Simulation summary

[r2SCAN-D4/SMD//B3LYP-D4] the aqueous reaction CH3C(O)OOH + Ge(OH)(GeH3)2(SiH3) → CH3COOH + Ge(OH)(GeH3)(SiH3)(OGeH3), undissociated molecules at 1 mol/L in pure water, no explicit solvent (remark: checked against only a few measurements): Gibbs energy of reaction at 25 °C = -349.2 kJ/mol
[transition-state theory on rev-vdW-DF2//r2SCAN+rVV10] bare copper(111), reaction [C2H3O2]* + AlMe2(OiPr) → Me* + [C2H3O2]AlMe(OiPr)* (AlMe2(OiPr) = isopropoxodimethylaluminium) at a full inhibitor layer of acetic acid (bound by AcOH → C2H3O2* + ½ H2; 6.7 per nm²), 1.48 nm² cell, gas at 10 Pa (remark: not checked against measurements; a chelated product may be lower; from a constrained structure, not a true saddle; with estimated vibrations): log10 of the reverse rate constant in s⁻¹ (250 °C) = -6.4
[ωB97M-V//ωB97X-D3(BJ)] abstraction RhCl(CO)2(g) + CH3(g) → Rh(CO)2(g) + CH3Cl(g) (remark: this method missed its lab check on activation energies): activation enthalpy at 298 K (from separated reactants, doublet path) = 29.2 kJ/mol
[r2SCAN+rVV10//rev-vdW-DF2] surface-bound SiCl3I on silicon-terminated NiSi2(111) (remark: the same calculation in rev-vdW-DF2 missed its lab check on binding energies): harmonic free energy of adsorption at 10 Pa (200 °C) = 0.77 eV, harmonic free energy of adsorption at 10 Pa (300 °C) = 1.02 eV, harmonic free energy of adsorption at 10 Pa (400 °C) = 1.27 eV
[DFT (r2SCAN)] Rh (rhodium metal) (Fm-3m), freestanding (111) thin film (t = 0.66 nm), 3 atomic layers, with 8 F atoms/nm² adsorbed in an ordered layer on the top face: density of states at the Fermi level (per atom of the conductor) = 1.38 states/(eV atom)
[CCSD(T) with measured sublimation enthalpies] reaction Ir(acac)(CO)2(g) + 3 O3(g) → Ir(s) + 7 CO(g) + 7/2 H2(g) + 3 O2(g), acac: acetylacetonate: reaction enthalpy at 298 K = -5.62 eV
[DFT (PBEsol)] CuHf2Sb3 (P-4m2), r2SCAN structure: ballistic conductance per area (across the (001) plane) = 0.280 ×10¹⁵ S/m², ballistic conductance per area (across the (100) plane) = 0.500 ×10¹⁵ S/m², ballistic conductance per area (across the (110) plane) = 0.467 ×10¹⁵ S/m², ballistic conductance per area (across the (101) plane) = 0.473 ×10¹⁵ S/m², ballistic conductance per area (across the (111) plane) = 0.458 ×10¹⁵ S/m²
[hybrid DFT (HSE06)] alpha-quartz silica, interstitial fluorine, charge 0, spin 1/2, about C1 symmetry: net spin on all the F atoms = 0.00 electrons, net spin on all the O atoms = 1.00 electrons, net spin on all the Si atoms = -0.01 electrons